Simulation summary

Formula & Symmetry & Theory & Elastic Debye temperature [K] \\
\hline
In3GaP4 & Cm & PET-MAD-S 1.6 (machine-learned potential) & 314.1 \\
ordered Mg$_{0.2}$Zn$_{0.8}$O & C2/m & PBEsol & 545.1 \\